First-principles data

formula, symmetry, system, theory, remark, net spin moment [Bohr magnetons per atom]
EuAl₂Ge₂, "P-3m1, #164", "(11-20) surface, slab thickness = 6.3 Å", r2SCAN meta-GGA, -, 1.4
2H-vanadium diselenide, -, -, DFT-LDA, doubtful: the smearing may have much effect on the result, 0.2